Computed values

Be1 Cd2 [C2/c] | PBE+D3(BJ) (remark: doubtful: it includes the strain energy of another functional's geometry) | formation energy: 0.28 eV atom⁻¹
Al4 Hg1 Ni1 [R-3m] | DFT (PBEsol) | formation energy: -0.24 eV atom⁻¹
Be2B, (111) film, about 11 Å thick, with Ti for the outermost Be | DFT (PBE) | magnetic moment: 0.14 μB/atom
C3 Ga1 In1 N6 [R3c] | rev-vdW-DF2 (remark: doubtful: it includes the strain energy of another functional's geometry) | formation energy: -0.03 eV atom⁻¹
Ga1 N12 Sc9 Y2 [C2/m] | MACE-MPA-0+D3(BJ) (machine-learned potential) | average volume per atom: 11.6 Å³ per atom
O1 Rb2(10-11) surface [R-3m], thickness t = 7.3 Å | HSE06@PBE | calculated band gap: 1.67 eV
Ba1 O3 Te1(001) surface [P21/m], thickness t = 20.3 Å | SCAN | E_vac − E_VBM: 5.30 eV
ordered CdS0.5Te0.5 [R3m], neutral Te-on-S antisite (Te_S), relative to the pure elements, supercell of 28 atoms | DFT (r2SCAN) (remark: doubtful: it includes the strain energy of another functional's geometry) | formation enthalpy: 0.53 eV
Co1 Sn2, (101) slab, roughly 8 Å in thickness, outermost Sn sites occupied by Bi | DFT-LDA | DOS near EF (about ±0.2 eV): 0.833 states/eV per atom
ordered Hf0.25Ti0.75N [R-3m] | DFT (PBEsol) | DOS near EF (about ±0.4 eV): 0.382 states/eV per atom
Al1 Ga2 Sb3(100) surface [Imm2], thickness t = 4.3 Å | DFT (PBEsol) | E_vac − E_VBM: 4.93 eV
Se1 Si1 Zr1(101) surface [P4/nmm], thickness t = 13.2 Å | WC (remark: doubtful: it includes the strain energy of another functional's geometry) | surface energy per unit area: 1.56 J/m²